Relaxed structures from a DFT study of CH3CH2I adsorbed on Ru(0001) precovered with 1.3 dmpd per nm²

They can include metastable forms and reference structures, such as a clean host or a free molecule. Learned potentials proposed many of the starting structures, and made any amorphous part.

A slab (C16H27IRu100), relaxed in rev-vdW-DF2 with the first 50 atoms held:
144
Lattice="13.5531 0 0 -6.7765 11.7373 0 0 0 25" pbc="T T F"
Ru 0 1.565 6
Ru 2.711 1.565 6
Ru 5.421 1.565 6
Ru 8.132 1.565 6
Ru 10.842 1.565 6
Ru -1.355 3.912 6
Ru 1.355 3.912 6
Ru 4.066 3.912 6
Ru 6.777 3.912 6
Ru 9.487 3.912 6
Ru -2.711 6.26 6
Ru 0 6.26 6
Ru 2.711 6.26 6
Ru 5.421 6.26 6
Ru 8.132 6.26 6
Ru -4.066 8.607 6
Ru -1.355 8.607 6
Ru 1.355 8.607 6
Ru 4.066 8.607 6
Ru 6.776 8.607 6
Ru -5.421 10.955 6
Ru -2.711 10.955 6
Ru 0 10.955 6
Ru 2.711 10.955 6
Ru 5.421 10.955 6
Ru 1.355 0.782 8.138
Ru 4.066 0.782 8.138
Ru 6.777 0.782 8.138
Ru 9.487 0.782 8.138
Ru 12.198 0.782 8.138
Ru 0 3.13 8.138
Ru 2.711 3.13 8.138
Ru 5.421 3.13 8.138
Ru 8.132 3.13 8.138
Ru 10.843 3.13 8.138
Ru -1.355 5.477 8.138
Ru 1.355 5.477 8.138
Ru 4.066 5.477 8.138
Ru 6.777 5.477 8.138
Ru 9.487 5.477 8.138
Ru -2.711 7.825 8.138
Ru 0 7.825 8.138
Ru 2.711 7.825 8.138
Ru 5.421 7.825 8.138
Ru 8.132 7.825 8.138
Ru -4.066 10.172 8.138
Ru -1.355 10.172 8.138
Ru 1.355 10.172 8.138
Ru 4.066 10.172 8.138
Ru 6.777 10.172 8.138
Ru -1.345 3.912 10.234
Ru 4.067 3.92 10.225
Ru 8.129 6.266 10.246
Ru -2.705 10.956 10.249
Ru -0.006 1.568 10.274
Ru 2.716 1.572 10.264
Ru 5.409 1.556 10.279
Ru 8.13 1.561 10.282
Ru 10.84 1.568 10.265
Ru 1.357 3.903 10.276
Ru 6.788 3.912 10.291
Ru 9.497 3.907 10.264
Ru -2.719 6.252 10.282
Ru 0 6.267 10.28
Ru 2.716 6.258 10.271
Ru 5.409 6.254 10.285
Ru -4.072 8.602 10.279
Ru -1.359 8.605 10.277
Ru 1.357 8.607 10.268
Ru 4.056 8.611 10.266
Ru 6.774 8.606 10.268
Ru -0.007 10.949 10.282
Ru -5.419 10.956 10.285
Ru 2.709 10.959 10.288
Ru 5.418 10.957 10.272
Ru 1.306 0.783 12.343
Ru 6.822 0.792 12.333
Ru 9.476 0.764 12.331
Ru 12.209 0.764 12.325
Ru -0.009 3.11 12.332
Ru 5.443 3.128 12.338
Ru 8.115 3.089 12.347
Ru -1.336 5.491 12.348
Ru 1.351 5.503 12.321
Ru 4.047 5.475 12.343
Ru 6.754 5.487 12.348
Ru -2.677 7.812 12.321
Ru 0 7.824 12.335
Ru 2.657 7.799 12.341
Ru 5.383 7.821 12.341
Ru 1.335 10.175 12.332
Ru 6.815 10.19 12.313
Ru 2.688 3.149 12.43
Ru 10.855 3.099 12.428
Ru 8.127 7.866 12.352
Ru -4.082 10.136 12.366
Ru -1.32 10.139 12.367
Ru 4.057 10.193 12.38
Ru 4.091 0.748 12.473
Ru 9.463 5.511 12.467
C 4.015 3.689 14.125
C 8.052 6.258 14.079
C -2.735 10.93 14.095
C -1.645 3.968 14.171
H 5.056 3.236 14.266
C 9.401 4.213 14.349
H -1.517 5.091 14.297
H 7.087 5.668 14.305
H -3.722 10.405 14.345
C 2.975 1.397 14.377
H -1.893 10.274 14.449
H 1.993 0.879 14.522
C 2.889 2.853 14.546
C 10.611 3.405 14.536
H 8.452 3.623 14.479
H 7.904 7.305 14.454
C 4.15 0.575 14.585
H -0.773 3.464 14.62
H 4.025 4.71 14.563
C 9.283 5.638 14.582
I 4.509 8.845 14.687
H 6.225 0.487 15.188
H -3.278 7.451 15.216
H 7.152 9.381 15.191
H 6.134 11.665 15.247
H 9.616 1.64 15.29
H 11.392 1.551 15.315
H 1.64 4.447 15.323
C 5.266 0.902 15.543
C 10.537 2.223 15.467
H 0.968 2.8 15.524
C 1.893 3.397 15.538
C -3.439 6.418 15.569
H 5.396 1.978 15.704
H -2.46 5.967 15.764
C 6.336 9.621 15.888
C 6.204 11.087 16.186
H 5.042 0.444 16.525
H 10.534 2.559 16.522
H 9.574 6.468 16.533
H 2.307 3.341 16.564
H -6.453 11.447 16.725
H 6.337 8.96 16.764
H 5.325 11.31 16.809

A slab (C16H27IRu100), relaxed in rev-vdW-DF2 with the first 50 atoms held:
144
Lattice="13.5531 0 0 -6.7765 11.7373 0 0 0 25" pbc="T T F"
Ru 0 1.565 6
Ru 2.711 1.565 6
Ru 5.421 1.565 6
Ru 8.132 1.565 6
Ru 10.842 1.565 6
Ru -1.355 3.912 6
Ru 1.355 3.912 6
Ru 4.066 3.912 6
Ru 6.777 3.912 6
Ru 9.487 3.912 6
Ru -2.711 6.26 6
Ru 0 6.26 6
Ru 2.711 6.26 6
Ru 5.421 6.26 6
Ru 8.132 6.26 6
Ru -4.066 8.607 6
Ru -1.355 8.607 6
Ru 1.355 8.607 6
Ru 4.066 8.607 6
Ru 6.776 8.607 6
Ru -5.421 10.955 6
Ru -2.711 10.955 6
Ru 0 10.955 6
Ru 2.711 10.955 6
Ru 5.421 10.955 6
Ru 1.355 0.782 8.138
Ru 4.066 0.782 8.138
Ru 6.777 0.782 8.138
Ru 9.487 0.782 8.138
Ru 12.198 0.782 8.138
Ru 0 3.13 8.138
Ru 2.711 3.13 8.138
Ru 5.421 3.13 8.138
Ru 8.132 3.13 8.138
Ru 10.843 3.13 8.138
Ru -1.355 5.477 8.138
Ru 1.355 5.477 8.138
Ru 4.066 5.477 8.138
Ru 6.777 5.477 8.138
Ru 9.487 5.477 8.138
Ru -2.711 7.825 8.138
Ru 0 7.825 8.138
Ru 2.711 7.825 8.138
Ru 5.421 7.825 8.138
Ru 8.132 7.825 8.138
Ru -4.066 10.172 8.138
Ru -1.355 10.172 8.138
Ru 1.355 10.172 8.138
Ru 4.066 10.172 8.138
Ru 6.777 10.172 8.138
Ru 4.075 3.917 10.23
Ru -2.709 10.953 10.246
Ru -0.01 1.564 10.27
Ru 2.716 1.573 10.263
Ru 5.409 1.557 10.274
Ru 8.127 1.558 10.275
Ru 10.847 1.561 10.266
Ru -1.363 3.914 10.28
Ru 1.359 3.904 10.279
Ru 6.787 3.913 10.274
Ru 9.482 3.915 10.264
Ru 2.711 6.247 10.277
Ru -2.707 6.251 10.254
Ru -0.002 6.258 10.288
Ru 5.417 6.26 10.278
Ru 8.136 6.259 10.277
Ru -4.065 8.605 10.272
Ru -1.347 8.605 10.279
Ru 1.354 8.604 10.272
Ru 4.067 8.605 10.274
Ru 6.772 8.605 10.27
Ru -0.003 10.943 10.274
Ru -5.419 10.951 10.285
Ru 2.711 10.952 10.278
Ru 5.425 10.954 10.28
Ru 1.306 0.787 12.345
Ru 6.794 0.764 12.32
Ru 9.471 0.763 12.342
Ru 12.242 0.768 12.334
Ru 0 3.119 12.324
Ru 5.448 3.133 12.341
Ru 8.101 3.087 12.343
Ru 1.316 5.473 12.328
Ru 4.076 5.481 12.346
Ru 6.749 5.489 12.322
Ru -2.698 7.808 12.344
Ru -0.005 7.82 12.338
Ru 5.451 7.789 12.322
Ru 1.318 10.193 12.333
Ru 6.793 10.169 12.331
Ru 2.696 3.145 12.434
Ru 10.847 3.091 12.417
Ru -1.299 5.473 12.352
Ru 9.438 5.5 12.449
Ru 2.716 7.801 12.368
Ru 8.117 7.852 12.355
Ru -1.32 10.135 12.36
Ru -4.09 10.164 12.357
Ru 4.09 10.168 12.372
Ru 4.095 0.746 12.471
C 9.512 2.495 14.139
C 4.037 3.696 14.125
C -3.991 7.001 14.131
C -2.746 10.927 14.096
H 8.481 2.956 14.29
H 5.082 3.249 14.265
H -3.744 10.418 14.337
C 2.986 1.407 14.378
C 10.605 4.765 14.373
H -2.981 7.483 14.353
H 2 0.899 14.529
C 10.656 3.312 14.541
H -1.962 5.268 14.535
H 8.754 7.659 14.528
H -1.915 10.262 14.454
C 4.153 0.57 14.582
H 9.495 1.476 14.582
C 2.915 2.862 14.55
H 4.046 4.718 14.563
C 9.439 5.604 14.569
I 3.143 9.16 14.684
H 5.318 7.556 15.11
H 6.229 0.46 15.174
H 11.9 1.683 15.241
H 7.358 5.678 15.155
H 6.271 9.907 15.184
H 1.675 4.465 15.319
H -0.939 3.308 15.418
C 5.278 0.89 15.534
C 11.679 2.736 15.48
H 0.986 2.828 15.491
C 1.916 3.411 15.532
C 8.319 5.282 15.529
H 5.421 1.967 15.685
H 8.198 4.208 15.714
C 4.961 8.313 15.827
C 5.946 9.41 16.116
H 5.055 0.443 16.52
H 11.315 2.791 16.524
H 8.53 5.763 16.502
H 2.313 3.341 16.563
H 6.851 8.991 16.592
H 4.5 7.848 16.707
H 5.533 10.173 16.794

A slab (C16H27IRu100), relaxed in rev-vdW-DF2 with the first 50 atoms held:
144
Lattice="13.5531 0 0 -6.7765 11.7373 0 0 0 25" pbc="T T F"
Ru 0 1.565 6
Ru 2.711 1.565 6
Ru 5.421 1.565 6
Ru 8.132 1.565 6
Ru 10.842 1.565 6
Ru -1.355 3.912 6
Ru 1.355 3.912 6
Ru 4.066 3.912 6
Ru 6.777 3.912 6
Ru 9.487 3.912 6
Ru -2.711 6.26 6
Ru 0 6.26 6
Ru 2.711 6.26 6
Ru 5.421 6.26 6
Ru 8.132 6.26 6
Ru -4.066 8.607 6
Ru -1.355 8.607 6
Ru 1.355 8.607 6
Ru 4.066 8.607 6
Ru 6.776 8.607 6
Ru -5.421 10.955 6
Ru -2.711 10.955 6
Ru 0 10.955 6
Ru 2.711 10.955 6
Ru 5.421 10.955 6
Ru 1.355 0.782 8.138
Ru 4.066 0.782 8.138
Ru 6.777 0.782 8.138
Ru 9.487 0.782 8.138
Ru 12.198 0.782 8.138
Ru 0 3.13 8.138
Ru 2.711 3.13 8.138
Ru 5.421 3.13 8.138
Ru 8.132 3.13 8.138
Ru 10.843 3.13 8.138
Ru -1.355 5.477 8.138
Ru 1.355 5.477 8.138
Ru 4.066 5.477 8.138
Ru 6.777 5.477 8.138
Ru 9.487 5.477 8.138
Ru -2.711 7.825 8.138
Ru 0 7.825 8.138
Ru 2.711 7.825 8.138
Ru 5.421 7.825 8.138
Ru 8.132 7.825 8.138
Ru -4.066 10.172 8.138
Ru -1.355 10.172 8.138
Ru 1.355 10.172 8.138
Ru 4.066 10.172 8.138
Ru 6.777 10.172 8.138
Ru 8.132 6.254 10.228
Ru 0.006 1.569 10.267
Ru 2.716 1.564 10.287
Ru 5.42 1.57 10.269
Ru 8.129 1.564 10.277
Ru 10.835 1.566 10.264
Ru -1.35 3.921 10.274
Ru 1.358 3.909 10.284
Ru 4.069 3.91 10.266
Ru 6.774 3.914 10.283
Ru 9.486 3.903 10.275
Ru -2.71 6.272 10.278
Ru 0 6.273 10.283
Ru 2.712 6.266 10.268
Ru 5.429 6.26 10.278
Ru -4.072 8.599 10.262
Ru -1.349 8.605 10.25
Ru 1.358 8.601 10.271
Ru 4.063 8.61 10.29
Ru 6.787 8.609 10.274
Ru -5.427 10.964 10.268
Ru -2.71 10.958 10.286
Ru 0 10.957 10.273
Ru 2.718 10.955 10.253
Ru 5.415 10.96 10.28
Ru 1.384 0.743 12.335
Ru 4.078 0.779 12.335
Ru -0.01 3.137 12.348
Ru 5.445 3.137 12.33
Ru 8.104 3.145 12.324
Ru 10.859 3.172 12.343
Ru -1.357 5.47 12.318
Ru 4.111 5.505 12.313
Ru 9.505 5.45 12.341
Ru 2.721 7.826 12.334
Ru 5.402 7.852 12.33
Ru 4.093 10.126 12.35
Ru -4.095 10.213 12.342
Ru 1.366 10.171 12.345
Ru 6.786 10.179 12.324
Ru 6.74 0.778 12.358
Ru 9.44 0.809 12.443
Ru 12.232 0.796 12.418
Ru 2.736 3.108 12.376
Ru 1.347 5.493 12.37
Ru 6.756 5.465 12.358
Ru 0.043 7.83 12.356
Ru 8.109 7.831 12.429
Ru -1.366 10.19 12.353
Ru -2.668 7.817 12.478
C 8.296 6.374 14.107
C -1.36 8.645 14.11
C 1.393 11.676 14.121
C 12.04 2.223 14.158
H 11.117 2.876 14.291
H 9.207 5.692 14.254
H 1.476 10.558 14.344
C 10.627 0.14 14.358
C -3.801 8.428 14.387
H -1.423 9.761 14.352
H 7.198 0.31 14.524
C 11.909 0.82 14.538
H 7.416 5.851 14.545
C 8.456 7.76 14.547
H -0.366 8.259 14.462
H -3.857 9.533 14.544
H 3.903 10.768 14.51
C 9.322 0.735 14.564
H -0.661 2.746 14.632
C -2.491 7.838 14.587
I 1.992 4.296 14.702
H 4.444 5.439 15.076
H 8.224 2.499 15.167
H -1.352 6.09 15.154
H 2.833 7.395 15.172
H 0.382 0.556 15.262
H 6.444 8.028 15.304
H 6.111 10.857 15.41
C 12.911 0.216 15.484
C 9.045 1.857 15.534
C -2.2 6.694 15.525
C 7.476 8.341 15.53
H 7.518 9.439 15.503
H 9.917 2.492 15.73
H -3.058 6.027 15.671
C 3.616 5.482 15.801
C 3.12 6.869 16.101
H 12.667 0.491 16.529
H 8.728 1.425 16.501
H -1.92 7.099 16.515
H 3.925 7.462 16.571
H 7.727 8.02 16.56
H 3.82 4.854 16.678
H 2.259 6.864 16.787

A slab (C16H27IRu100), relaxed in rev-vdW-DF2 with the first 50 atoms held:
144
Lattice="13.5531 0 0 -6.7765 11.7373 0 0 0 25" pbc="T T F"
Ru 0 1.565 6
Ru 2.711 1.565 6
Ru 5.421 1.565 6
Ru 8.132 1.565 6
Ru 10.842 1.565 6
Ru -1.355 3.912 6
Ru 1.355 3.912 6
Ru 4.066 3.912 6
Ru 6.777 3.912 6
Ru 9.487 3.912 6
Ru -2.711 6.26 6
Ru 0 6.26 6
Ru 2.711 6.26 6
Ru 5.421 6.26 6
Ru 8.132 6.26 6
Ru -4.066 8.607 6
Ru -1.355 8.607 6
Ru 1.355 8.607 6
Ru 4.066 8.607 6
Ru 6.776 8.607 6
Ru -5.421 10.955 6
Ru -2.711 10.955 6
Ru 0 10.955 6
Ru 2.711 10.955 6
Ru 5.421 10.955 6
Ru 1.355 0.782 8.138
Ru 4.066 0.782 8.138
Ru 6.777 0.782 8.138
Ru 9.487 0.782 8.138
Ru 12.198 0.782 8.138
Ru 0 3.13 8.138
Ru 2.711 3.13 8.138
Ru 5.421 3.13 8.138
Ru 8.132 3.13 8.138
Ru 10.843 3.13 8.138
Ru -1.355 5.477 8.138
Ru 1.355 5.477 8.138
Ru 4.066 5.477 8.138
Ru 6.777 5.477 8.138
Ru 9.487 5.477 8.138
Ru -2.711 7.825 8.138
Ru 0 7.825 8.138
Ru 2.711 7.825 8.138
Ru 5.421 7.825 8.138
Ru 8.132 7.825 8.138
Ru -4.066 10.172 8.138
Ru -1.355 10.172 8.138
Ru 1.355 10.172 8.138
Ru 4.066 10.172 8.138
Ru 6.777 10.172 8.138
Ru 8.132 6.254 10.228
Ru 0.007 1.569 10.267
Ru 2.716 1.564 10.286
Ru 5.42 1.57 10.269
Ru 8.129 1.564 10.277
Ru 10.835 1.566 10.264
Ru -1.35 3.921 10.274
Ru 1.358 3.909 10.285
Ru 4.069 3.909 10.266
Ru 6.774 3.914 10.283
Ru 9.486 3.903 10.275
Ru -2.71 6.272 10.278
Ru 0 6.273 10.283
Ru 2.713 6.266 10.268
Ru 5.429 6.26 10.278
Ru -4.072 8.599 10.262
Ru -1.349 8.604 10.25
Ru 1.358 8.601 10.271
Ru 4.063 8.61 10.29
Ru 6.787 8.609 10.274
Ru -5.427 10.963 10.269
Ru -2.71 10.958 10.286
Ru 0 10.957 10.273
Ru 2.718 10.955 10.253
Ru 5.415 10.96 10.28
Ru 1.384 0.742 12.334
Ru 4.079 0.779 12.335
Ru -0.011 3.137 12.348
Ru 5.445 3.137 12.33
Ru 8.104 3.145 12.324
Ru 10.858 3.171 12.343
Ru -1.357 5.469 12.319
Ru 4.111 5.505 12.312
Ru 9.505 5.451 12.341
Ru 2.721 7.826 12.334
Ru 5.403 7.852 12.33
Ru 4.093 10.126 12.35
Ru -4.095 10.213 12.342
Ru 1.365 10.172 12.345
Ru 6.786 10.179 12.324
Ru 6.74 0.778 12.358
Ru 9.44 0.809 12.443
Ru 12.232 0.797 12.418
Ru 2.736 3.108 12.375
Ru 1.347 5.492 12.371
Ru 6.757 5.465 12.358
Ru 0.044 7.83 12.356
Ru 8.109 7.831 12.428
Ru -1.365 10.19 12.353
Ru -2.668 7.817 12.478
C 8.297 6.377 14.109
C -1.358 8.645 14.109
C 1.392 11.674 14.121
C 12.039 2.223 14.159
H 11.115 2.875 14.291
H 9.208 5.694 14.255
H 1.477 10.555 14.343
C 10.626 0.138 14.358
C -3.799 8.43 14.386
H -1.422 9.761 14.351
H 7.198 0.307 14.526
C 11.908 0.819 14.538
H 7.417 5.854 14.546
C 8.457 7.762 14.547
H -0.364 8.26 14.461
H -3.854 9.535 14.544
H 3.903 10.766 14.508
C 9.321 0.733 14.564
H -0.664 2.746 14.634
C -2.49 7.838 14.587
I 1.991 4.284 14.701
H 4.469 5.361 15.077
H 8.227 2.499 15.168
H -1.351 6.091 15.155
H 2.914 7.358 15.197
H 0.381 0.558 15.262
H 6.446 8.034 15.303
H 6.112 10.858 15.409
C 12.91 0.216 15.484
C 9.045 1.854 15.536
C -2.199 6.695 15.525
C 7.478 8.346 15.529
H 7.521 9.444 15.5
H 9.919 2.485 15.735
H -3.057 6.028 15.672
C 3.645 5.418 15.805
C 3.187 6.815 16.12
H 12.665 0.491 16.528
H 8.724 1.421 16.501
H -1.92 7.101 16.516
H 4.01 7.381 16.593
H 7.728 8.026 16.559
H 3.836 4.777 16.675
H 2.329 6.829 16.809
